Computed values

We ran PET-OMat-S (machine-learned potential) on ScTiMn2Cu8Ga4 in I4/mmm and found that its lowest optical phonon frequency at Γ (imaginary shown as negative) is 40.75 cm⁻¹.

We ran r2SCAN on an atomically thin sheet of B2NP and found that its lowest optical phonon frequency at Γ (imaginary shown as negative) is 210.8 cm⁻¹.

When La6YSe8 in Fm-3m is calculated with HSE06, the lowest optical phonon frequency at Γ (imaginary shown as negative) is 66.69 cm⁻¹.

When C10H12Br2CuN4O2 in P-1 (under an applied pressure of 2 GPa) is calculated with PET-OMat-S+D3(BJ) (machine-learned potential), the lowest optical phonon frequency at Γ (imaginary shown as negative) is 48.65 cm⁻¹.

When Ag2ZnSnSe3Te in Cm is calculated with MACE-MPA-0+D3(BJ) (machine-learned potential), the lowest optical phonon frequency at Γ (imaginary shown as negative) is 30.20 cm⁻¹.

We ran PBEsol on La2CoIn8 in P4/mmm and found that its lowest optical phonon frequency at Γ (imaginary shown as negative) is 47.21 cm⁻¹.

We ran PBEsol on Ca3W2O7 in I4/mmm and found that its lowest optical phonon frequency at Γ (imaginary shown as negative) is -73.88 cm⁻¹.

We ran PBEsol on TaCrIrNi in Pmmm and found that its lowest optical phonon frequency at Γ (imaginary shown as negative) is 132.1 cm⁻¹.

When C18H12Br4 in P-1 (under an applied pressure of 8 GPa) is calculated with r2SCAN+D3(BJ), the lowest optical phonon frequency at Γ (imaginary shown as negative) is 65.27 cm⁻¹.

We ran PBEsol on RhNiCu3Al5 in P4mm and found that its lowest optical phonon frequency at Γ (imaginary shown as negative) is 81.57 cm⁻¹.

When TiCuAl in Imma is calculated with EAM (force field), the lowest optical phonon frequency at Γ (imaginary shown as negative) is -35.46 cm⁻¹.

We ran MACE-MPA-0 (machine-learned potential) on HfCo2Ni2Ga3 in P-4m2 and found that its lowest optical phonon frequency at Γ (imaginary shown as negative) is 100.2 cm⁻¹.

When PbZnTe2 in R3m (-2% (0001) biaxial strain) is calculated with LDA, the lowest optical phonon frequency at Γ (imaginary shown as negative) is 20.45 cm⁻¹.

When MgCoPd2B in P4/mmm is calculated with PBEsol, the lowest optical phonon frequency at Γ (imaginary shown as negative) is 34.39 cm⁻¹.

When Cu3AuPd6 in C2 is calculated with EAM (force field), the lowest optical phonon frequency at Γ (imaginary shown as negative) is 62.55 cm⁻¹.

We ran HSE06 on ScAgGe2 in P4/nmm and found that its lowest optical phonon frequency at Γ (imaginary shown as negative) is 59.44 cm⁻¹.